Computed values

GePbSi₃C₄Sn (space group P1) by AM05+SOC (remark: doubtful: it includes the strain energy of another functional's geometry) => mixing enthalpy with respect to I4̄ GeSi₄C₄Sn and I4̄ GePb₄C₄Sn 18.43 meV per atom